At the r2SCAN+rVV10 level, Ir2OSe2 [Pbcn] shows a magnetic moment per atom of 0.00 μB per atom.

According to r2SCAN+U+rVV10, K2Mn5Cl12 [C2/m] has a formation energy from the elements of -1.76 eV/atom.

According to DFT (PBE), ZrGa4 [P4/mmm] (no spin) has a volume of 18.1 Å^3/atom.

According to r2SCAN meta-GGA, Hf6CoIn [P4/mmm] has a formation energy from the elements of -0.15 eV/atom.

According to r2SCAN+rVV10, SbCH3Cl2 [P2_1/m] has a volume of 17.8 Å^3/atom.

According to r2SCAN+U+rVV10, Fe2O3 (iron oxide) [C2/m] has a density of 4.82 g cm⁻³ and an E_hull (compound itself excluded from the hull) of 57 meV per atom. In experiments on Fe2O3 (R-3c), the density is 5.1 g/cm³ (293 K).

At the r2SCAN meta-GGA level, the Nb-Al compound Nb4Al [I4/mmm] shows a density of 7.56 g cm⁻³, an E_hull (compound itself excluded from the hull) of 50 meV per atom, a cohesive energy Ec of 6.02 eV/atom and a density of states at the Fermi level of 0.66 per eV per atom.

According to r2SCAN meta-GGA, TlPO4 [Cmcm] has a high-frequency dielectric constant ε∞ (r2SCAN) of 3.67.